First-principles data

With rev-vdW-DF2 on r2SCAN+rVV10 geometries, we obtain for the reaction B-O + HCl → B-Cl + H-O of one molecule with one B-O bond in borosilicate glass with four B to 15 Si (modelled as Si30B8O72) (at one 1.37 Å bond picked for a low transition state, with the attacked B bonded to 3 O, and the leaving O to 1 B and 1 Si at an angle of 130° to the bond) (remark: barely checked against measurements; the glass is a bond-switching model; probably about 0.2 eV too low, to judge by coupled cluster on molecules; the attacked bond doesn't fully break) a relative TS energy ΔE_TS (w.r.t. the gas-phase reactant and guest-free glass) of 0.45 eV and an E_TS − E(lowest state of the molecule beside the bond) of 0.90 eV. Calculations on the reaction Si-CH3 + CH3OH → Si-OCH3 + CH4 of one molecule with one Si-CH3 bond in methylated silica glass (SiCOH) with equal numbers of methyl groups and Si atoms (simulation cell Si22C22O33H66) (1.85 Å bond selected for a low-energy activated complex, first shell of 2 O and 2 C for the attacked Si, 3 H and 1 Si for the leaving C, Si–C–neighbor angles 111°, 111°, 112°) with r2SCAN+rVV10 (remark: barely checked against measurements; the glass is a bond-switching model; probably about 0.2 eV too low, to judge by coupled cluster on molecules) yield a relative TS energy ΔE_TS (w.r.t. the gas-phase reactant and guest-free glass) of 1.43 eV and an E_TS − E(lowest state of the molecule beside the bond) of 1.82 eV. With r2SCAN+rVV10, we obtain for the reaction Sn-O + HF → Sn-F + H-O of one molecule with one Sn-O bond in ZnSnO3 in non-crystalline form (lowest of all such bonds tested) (remark: barely checked against measurements; a learned potential made the glass; probably about 0.2 eV too low, to judge by coupled cluster on molecules; the search is unsure in glasses with a metal; the molecule may have easier ways to react; the attacked bond doesn't fully break; the energy may include a settling of the glass) a relative TS energy ΔE_TS (w.r.t. the gas-phase reactant and guest-free glass) of -0.12 eV. Calculations on the reaction W-O + HCl → W-Cl + H-O of one molecule with one W-O bond in WO3 in non-crystalline form (at one 1.7 Å bond picked for a low transition state, with the attacked W bonded to 5 O, and the leaving O to 1 W) with PBE0-D3(BJ) on r2SCAN+rVV10 geometries (remark: barely checked against measurements; a learned potential made the glass; other bonds change too; its cells are open ones, with large voids; probably about 0.2 eV too low, to judge by coupled cluster on molecules; the search is unsure in glasses with a metal; the attacked bond doesn't fully break) yield a relative TS energy ΔE_TS (w.r.t. the gas-phase reactant and guest-free glass) of 0.01 eV and an E_TS − E(lowest state of the molecule beside the bond) of 0.38 eV. With r2SCAN+rVV10, we obtain for the reaction As-As + HF → As-F + H-As of one molecule with one As-As bond in As2Se3 in non-crystalline form (representative 2.51 Å As–As bond, attacked As with 2 Se + 1 As neighbours, leaving As with 2 Se + 1 As at 94° and 101° to the bond) (remark: barely checked against measurements; a learned potential made the glass; probably about 0.2 eV too low, to judge by coupled cluster on molecules; the highest of 3 saddles; a higher saddle may lie on the way) a relative TS energy ΔE_TS (w.r.t. the gas-phase reactant and guest-free glass) of 1.48 eV and an E_TS − E(lowest state of the molecule beside the bond) of 1.78 eV. Calculations on the reaction S-S + HBr → S-Br + H-S of one molecule with one S-S bond in amorphous GeS2 (at one 2.06 Å bond picked as typical, with the attacked S bonded to 1 S and 1 Ge, and the leaving S to 1 S and 1 Ge at an angle of 102° to the bond) with r2SCAN+rVV10 (remark: barely checked against measurements; a learned potential made the glass; probably about 0.2 eV too low, to judge by coupled cluster on molecules; the highest of 2 saddles; a higher saddle may lie on the way) yield a relative TS energy ΔE_TS (w.r.t. the gas-phase reactant and guest-free glass) of 1.11 eV and an E_TS − E(lowest state of the molecule beside the bond) of 1.61 eV. Calculations on the reaction In-O + NH3 → In-NH2 + H-O of one molecule with one In-O bond in In2O3 in non-crystalline form (site-averaged over 3 representative bonds) with PBE0-D3(BJ) on r2SCAN+rVV10 geometries (remark: barely checked against measurements; a learned potential made the glass; probably about 0.2 eV too low, to judge by coupled cluster on molecules; the search is unsure in glasses with a metal; at some sites the attacked bond doesn't fully break; at some sites it includes a lasting rearrangement of the glass) yield a relative TS energy ΔE_TS (w.r.t. the gas-phase reactant and guest-free glass) of 2.41 eV. Calculations on the reaction Si-O + NH3 → Si-NH2 + H-O of one molecule with one Si-O bond in amorphous ZrSiO4 (at one 1.64 Å bond picked for a low transition state, with the attacked Si bonded to 4 O, and the leaving O to 1 Si and 2 Zr at angles of 100° and 137° to the bond) with rev-vdW-DF2 on r2SCAN+rVV10 geometries (remark: barely checked against measurements; a learned potential made the glass; other bonds change too; probably about 0.2 eV too low, to judge by coupled cluster on molecules; the search is unsure in glasses with a metal) yield a relative TS energy ΔE_TS (w.r.t. the gas-phase reactant and guest-free glass) of 0.21 eV. With rev-vdW-DF2 on r2SCAN+rVV10 geometries, we obtain for the reaction Si-N + HCl → Si-Cl + H-N of one molecule with one Si-N bond in amorphous Si4O5N2 (at one 1.71 Å bond picked as typical, with the attacked Si bonded to 1 O and 3 N, and the leaving N to 3 Si at angles of 113° and 119° to the bond) (remark: barely checked against measurements; a learned potential made the glass; probably about 0.2 eV too low, to judge by coupled cluster on molecules; the highest of 2 saddles; the attacked bond doesn't fully break) a relative TS energy ΔE_TS (w.r.t. the gas-phase reactant and guest-free glass) of 1.39 eV and an E_TS − E(lowest state of the molecule beside the bond) of 1.21 eV. Calculations on the reaction Si-N + H2S → Si-SH + H-N of one molecule with one Si-N bond in Si2N2O in non-crystalline form (one 1.72 Å bond picked for low TS energy and forming Si–N–Si angles of 87° and 122°, with 1 O and 3 N on the attacked Si and 3 Si on the leaving N) with r2SCAN+rVV10 (remark: barely checked against measurements; a learned potential made the glass; probably about 0.2 eV too low, to judge by coupled cluster on molecules; the attacked bond doesn't fully break) yield a relative TS energy ΔE_TS (w.r.t. the gas-phase reactant and guest-free glass) of 1.17 eV and an E_TS − E(lowest state of the molecule beside the bond) of 0.86 eV. With r2SCAN+rVV10, we obtain for the ligand transfer F* + TiCl4 → Cl* + TiFCl3, which hands Cl to a top Hf atom (originally bonded to 5 F and 3 O; already with 2 Cl in place of as many F; already 2.8 Å from its original site) on F-terminated m-HfO2(-111) (18.3 F nm⁻²) (1.31 nm² surface cell) (remark: this method missed its lab check on barriers; a higher saddle may lie on the way; a lower path may exist; the barrier may be largely the molecule's release from another site; the starting surface has a lower form; the surface is metastable, as it has a lower form) a transition-state energy vs. reactants at infinite separation of 0.42 eV and a reverse barrier from an intermediate of 0.07 eV. Calculations on the reaction Si-N + HBr → Si-Br + H-N of one molecule with one Si-N bond in amorphous SiOCN (hydrogen content 11 at.%, cell composition Si40O40N18C10H14) (at a typical bond of length 1.74 Å, where the Si under attack has 3 O and 1 N neighbors and the departing N has 1 H and 2 Si, at 107° and 139° to the bond) with r2SCAN+rVV10 (remark: barely checked against measurements; the glass is a bond-switching model; probably about 0.2 eV too low, to judge by coupled cluster on molecules; the attacked bond doesn't fully break) yield a relative TS energy ΔE_TS (w.r.t. the gas-phase reactant and guest-free glass) of 1.77 eV and an E_TS − E(lowest state of the molecule beside the bond) of 2.24 eV. With rev-vdW-DF2 on r2SCAN+rVV10 geometries, we obtain for the reaction Si-N + H2 → Si-H + H-N of one molecule with one Si-N bond in amorphous Hf2Si2O5N2 (at one 1.71 Å bond picked for a low transition state, with the attacked Si bonded to 2 O and 2 N, and the leaving N to 1 Si and 3 Hf at angles of 84°, 123° and 134° to the bond) (remark: barely checked against measurements; a learned potential made the glass; other bonds change too; probably about 0.2 eV too low, to judge by coupled cluster on molecules; the search is unsure in glasses with a metal; the attacked bond doesn't fully break; a higher saddle may lie on the way) a relative TS energy ΔE_TS (w.r.t. the gas-phase reactant and guest-free glass) of 1.40 eV and an E_TS − E(lowest state of the molecule beside the bond) of 1.26 eV. Calculations on the reaction Mg-O + NH3 → Mg-NH2 + H-O of one molecule with one Mg-O bond in amorphous CaMgSi2O6 (at one 2.01 Å bond picked for a low transition state, with the attacked Mg bonded to 4 O, and the leaving O to 1 Si, 2 Mg and 1 Ca at angles of 87°, 113° and 126° to the bond) with PBE0-D3(BJ) on r2SCAN+rVV10 geometries (remark: barely checked against measurements; a learned potential made the glass; other bonds change too; probably about 0.2 eV too low, to judge by coupled cluster on molecules; the search is unsure in glasses with a metal) yield a relative TS energy ΔE_TS (w.r.t. the gas-phase reactant and guest-free glass) of 0.83 eV and an E_TS − E(lowest state of the molecule beside the bond) of 1.29 eV. With r2SCAN+rVV10, we obtain for the reaction Ge-Se + HCl → Ge-Cl + H-Se of one molecule with one Ge-Se bond in GeSe2 in non-crystalline form (single 2.5 Å bond picked for low TS energy, attacked Ge 3-fold coordinated by Se, leaving Se 2-fold coordinated by Ge, bond angle at that Se 93°) (remark: barely checked against measurements; a learned potential made the glass; probably about 0.2 eV too low, to judge by coupled cluster on molecules) a relative TS energy ΔE_TS (w.r.t. the gas-phase reactant and guest-free glass) of 0.25 eV and an E_TS − E(lowest state of the molecule beside the bond) of 0.67 eV. Calculations on the reaction Ta-N + NH3 → Ta-NH2 + H-N of one molecule with one Ta-N bond in Ta3N5 in non-crystalline form (one bond selected for low TS and product energies, r = 2.2 Å, CN(attacked Ta) = 6 N, CN(leaving N) = 3 Ta, angles to the bond at the leaving atom 94° and 172°) with PBE0-D3(BJ) on r2SCAN+rVV10 geometries (remark: barely checked against measurements; a learned potential made the glass; other bonds change too; probably about 0.2 eV too low, to judge by coupled cluster on molecules; the search is unsure in glasses with a metal; the attacked bond doesn't fully break) yield a relative TS energy ΔE_TS (w.r.t. the gas-phase reactant and guest-free glass) of 0.29 eV. Calculations on the reaction Si-C + CH3OH → Si-OCH3 + H-C of one molecule with one Si-C bond in hydrogenated amorphous silicon-carbon alloy (a-SiC:H) with 42 at.% H (model composition Si40C44H60) (at a representative 1.86 Å Si–C bond, with the attacked Si coordinated by 1 H and 3 C, and the leaving C by 4 Si at 95°, 104° and 109° to that bond) with r2SCAN on r2SCAN+rVV10 geometries (remark: barely checked against measurements; the glass is a bond-switching model; probably about 0.2 eV too low, to judge by coupled cluster on molecules) yield a relative TS energy ΔE_TS (w.r.t. the gas-phase reactant and guest-free glass) of 3.19 eV and an E_TS − E(lowest state of the molecule beside the bond) of 2.33 eV. Calculations on the reaction O-Ni(dmap)* + H2O → O-Ni(OH)* + Hdmap (co-reactant's ligand exchange; following O-H* + Ni(dmap)2 → O-Ni(dmap)* + Hdmap; the grafted Ni is bonded to one O of the surface; dmap = 1-dimethylamino-2-propoxo) on α-cristobalite SiO2(101) with 4.9 Q3 silanols (single Si-OH) per nm² (1.63 nm² surface cell) with rev-vdW-DF2//r2SCAN+rVV10 (remark: r2SCAN+rVV10 missed its lab check on barriers; a higher saddle may lie on the way; its electronic state is in doubt; the reference surface isn't in its lowest form; the reference surface relaxed to a lower form) yield a saddle-point energy relative to the separated reactants of -0.05 eV. Calculations on the reaction H(g) + CH3* → CH4(g) (abstraction by a radical) at a surface Si atom on otherwise hydrogen-covered 4H-SiC(11-20) (C-H at a neighbouring site, 1.07 nm² periodic surface cell) with ωB97M-V//r2SCAN+rVV10 (remark: r2SCAN+rVV10 missed its lab check on barriers) yield a saddle-point energy relative to the separated reactants of 1.12 eV and a reverse activation barrier measured from the adsorbed final state of 2.09 eV. Calculations on the reaction Si-CH3 + H2S → Si-SH + CH4 of one molecule with one Si-CH3 bond in porous organosilicate glass (SiCOH) with a CH3:Si ratio of 2:3 (Si27C18O45H54 model) (1.84 Å bond selected for a low-energy activated complex, first shell of 3 O and 1 C for the attacked Si, 3 H and 1 Si for the leaving C, Si–C–neighbor angles 111°, 111°, 111°) with r2SCAN on r2SCAN+rVV10 geometries (remark: barely checked against measurements; the glass is a bond-switching model; probably about 0.2 eV too low, to judge by coupled cluster on molecules) yield a relative TS energy ΔE_TS (w.r.t. the gas-phase reactant and guest-free glass) of 2.30 eV and an E_TS − E(lowest state of the molecule beside the bond) of 2.51 eV. Calculations on the reaction Si-Si + H2S → Si-SH + H-Si of one molecule with one Si-Si bond in hydrogenated amorphous silicon, with 10% H (modelled as H12Si108) (at one 2.35 Å bond picked for a low transition state, with the attacked Si bonded to 4 Si, and the leaving Si to 4 Si at angles of 99°, 104° and 119° to the bond) with PBE0-D3(BJ) on r2SCAN+rVV10 geometries (remark: barely checked against measurements; a learned potential made the glass; some cells of the glass have a lower form; probably about 0.2 eV too low, to judge by coupled cluster on molecules; the highest of 2 saddles) yield a relative TS energy ΔE_TS (w.r.t. the gas-phase reactant and guest-free glass) of 0.21 eV. Calculations on the reaction AlCH3(g) + NH2* → NH(AlH(CH3))* (insertion in a surface bond) at a surface In atom on otherwise H-covered InN(0001) (H on three top atoms in four, a neighbouring In bears H, 1.30 nm² cell) with r2SCAN+rVV10 (remark: not checked against measurements; the path was followed in a higher electronic state; the surface rearranged as it relaxed) yield a saddle-point energy relative to the separated reactants of -2.38 eV and a reverse barrier from an intermediate of 0.81 eV. Calculations on the reaction Si-O + HCl → Si-Cl + H-O of one molecule with one Si-O bond in amorphous HfSiO4 (at one 1.65 Å bond picked as typical, with the attacked Si bonded to 4 O, and the leaving O to 1 Si and 2 Hf at angles of 125° and 137° to the bond) with rev-vdW-DF2 on r2SCAN+rVV10 geometries (remark: barely checked against measurements; a learned potential made the glass; probably about 0.2 eV too low, to judge by coupled cluster on molecules; the search is unsure in glasses with a metal; the highest of 2 saddles; leaves out any barrier to the bond's final parting) yield a relative TS energy ΔE_TS (w.r.t. the gas-phase reactant and guest-free glass) of 2.71 eV and an E_TS − E(lowest state of the molecule beside the bond) of 1.55 eV. Calculations on the reaction Si-O + HCl → Si-Cl + H-O of one molecule with one Si-O bond in amorphous SiOₓ with x = 1.75 (modelled as Si40O70) (at one 1.64 Å bond picked for a low product, with the attacked Si bonded to 3 O and 1 Si, and the leaving O to 2 Si at an angle of 139° to the bond) with r2SCAN+rVV10 (remark: barely checked against measurements; the glass is a bond-switching model; probably about 0.2 eV too low, to judge by coupled cluster on molecules) yield a relative TS energy ΔE_TS (w.r.t. the gas-phase reactant and guest-free glass) of 1.11 eV and an E_TS − E(lowest state of the molecule beside the bond) of 0.49 eV.